Computed values

| formula | space group | case | functional | remark | density of states within about 0.2 eV of the Fermi level [states/eV per atom] |
|---|---|---|---|---|---|
| Mo$_2$Cr$_2$CN$_3$ | P3m1 | +1% biaxial strain in the (10-10) plane | r²SCAN | doubtful | 0.467 |